crystal  symmetry  case  functional  N(E) within ~0.4 eV of EF [states/eV per atom]
MgAgZn  P6̄m2, #187  Li substituting for Zn (LiZn), site fraction 1/12  r²SCAN  0.264
NbNi₉Si₂  P4/mmm, #123  Ag substituting for Ni (AgNi) (site 1 of 4), site fraction 1/36  r²SCAN  0.569